Computed values

Calculations on substitutional Cl at the O site in low-density amorphous InGaZnO4 (ρ = 5.53 g/cm³) (at an O site originally bonded to Ga at 1.87 Å, In at 2.11 Å, In at 2.24 Å, In at 2.42 Å, Fermi level at the conduction band minimum, against ½Cl2 and ½O2) with r2SCAN meta-GGA (remark: a learned potential made the glass; not checked against measurements; one site in one model; includes a lasting rearrangement of the glass) yield a formation energy (charge +1) of 2.23 eV.
With r2SCAN meta-GGA, we obtain for F_i in a-In-Ga-O (In:Ga = 1:2) (at a site where it rests at charge -1 as a fluoride ion, with F bonded to Ga at 1.94 Å, In at 2.28 Å, Fermi level at the conduction band minimum, against ½F2) (remark: a learned potential made the glass; not checked against measurements; one site in one model; includes a lasting rearrangement of the glass) a formation energy (charge -1) of -3.61 eV.
With optB88-vdW//rev-vdW-DF2, we obtain for Al(CH3CH(CH2)CH3)3I* on Al3Sc(111) with mixed Al/Sc termination (remark: the same calculation in rev-vdW-DF2 missed its lab check; an adsorbate has partly split) a formation energy (against Al(s), CH4(g), HI(g) and H2(g)) of 4.25 eV.
With RPBE//rev-vdW-DF2, we obtain for Rh(CH2CHCH2)(CH2CCH2) on MnP-type RhSi(011), Si-terminated, in the b < a < c axis setting (remark: the same calculation in rev-vdW-DF2 missed its lab check) a formation energy (against Rh(s), CH4(g) and H2(g)) of 6.84 eV.
Calculations on Ti(HF)(NH)F3(ads) on TiN(100) with N/Ti termination with RPBE//rev-vdW-DF2 (remark: the same calculation in rev-vdW-DF2 missed its lab check; some starts fell apart, so it may be short-lived) yield a formation energy (against Ti(s), HF(g), NH3(g) and H2(g)) of -6.19 eV.
Calculations on H interstitial close to the Si(001)/Si3N4 interface (1.3 Å into the amorphous Si3N4 from interface 2, bonded to 1 N at charge +1, bonded to 1 Si at charge -1, Fermi level at the VBM of Si, against H2 molecules) with r2SCAN meta-GGA (remark: one site in one model; not checked against measurements) yield a formation energy (charge +1) of -0.91 eV.
With r2SCAN+rVV10//rev-vdW-DF2, we obtain for CH3N(CH2)CH3_ads on molybdenum (110) (remark: the same calculation in rev-vdW-DF2 missed its lab check) a formation energy (against CH4(g), NH3(g) and H2(g)) of 1.59 eV.
Calculations on TiCpCl adsorbed on Si-terminated C54-TiSi2(111) with r2SCAN+rVV10//rev-vdW-DF2 (remark: the same calculation in rev-vdW-DF2 missed its lab check) yield a formation energy (against Ti(s), CH4(g), HCl(g) and H2(g)) of 2.77 eV.
With optB88-vdW//rev-vdW-DF2, we obtain for Ru(CH3)(CO) adsorbed on Ru(0001) (remark: the same calculation in rev-vdW-DF2 missed its lab check; some starts fell apart, so it may be short-lived) a formation energy (against Ru(s), CH4(g), H2O(g) and H2(g)) of 2.10 eV.
Calculations on CHC(O)CHC(C)O_ads on rhodium (211) with rev-vdW-DF2 (remark: this method missed its lab check) yield a formation energy (against CH4(g), H2O(g) and H2(g)) of 5.80 eV.
Calculations on adsorbed Mo(NH)(PF3)3 on β-phase Mo2N(001) with a mixed Mo–N termination with optB88-vdW//rev-vdW-DF2 (remark: the same calculation in rev-vdW-DF2 missed its lab check; some starts fell apart, so it may be short-lived) yield a formation energy (against Mo(s), HF(g), PH3(g), NH3(g) and H2(g)) of -8.67 eV.
With rev-vdW-DF2, we obtain for CH3CNC(CH3)NC(CH2)CH2 adsorbed on δ-Ni2Si(100) (b < a < c setting) with Ni termination (remark: this method missed its lab check) a formation energy (against CH4(g), NH3(g) and H2(g)) of 7.09 eV.
Calculations on CCHCHCHC adsorbed on Mo/Si-terminated tetragonal MoSi2(110) with optB88-vdW//rev-vdW-DF2 (remark: the same calculation in rev-vdW-DF2 missed its lab check) yield a formation energy (against CH4(g) and H2(g)) of 5.17 eV.
With rev-vdW-DF2, we obtain for SiH2Cl on Ni/Si-terminated NiSi(111) in the presence of preadsorbed silicon (2.6 × 10¹⁴ atoms/cm²) (1.16 nm² cell) (remark: this method missed its lab check on clean surfaces) a formation energy (against SiH4(g), HCl(g) and H2(g)) of -1.47 eV and a change in adsorption energy from the clean surface (positive if weaker) of 0.30 eV.
Calculations on substitutional F on the O site in amorphous In-Ga-O (In:Ga = 2:1) (at an O site originally bonded to Ga at 1.92 Å, Ga at 1.94 Å, In at 2.06 Å, Fermi level at the conduction band minimum, against ½F2 and ½O2) with HISS (remark: a learned potential made the glass; not checked against measurements; one site in one model) yield a formation energy (charge -1) of 0.60 eV.
With rev-vdW-DF2, we obtain for NiO(EtCp) adsorbed on Ni(111) (remark: this method missed its lab check) a formation energy (against Ni(s), CH4(g), H2O(g) and H2(g)) of 6.25 eV.